{"compound": "Ga5AlPN5", "space_group": "P3m1", "method": "DFT-r2SCAN", "V/N [Å³/atom]": 12.5}
{"compound": "Ni₂IrPtSi₂", "space_group": "P3m1", "method": "SCAN", "ΔHf [eV per atom]": -0.55}
{"compound": "hexagonal delafossite CuYO₂", "method": "DFT-r2SCAN", "V/N [Å³/atom]": 15.3}
{"compound": "ordered Ga₀.₆₂₅Al₀.₃₇₅P", "space_group": "P3m1", "method": "PET-OMat-S (machine-learned potential)", "V/N [Å³/atom]": 20.9}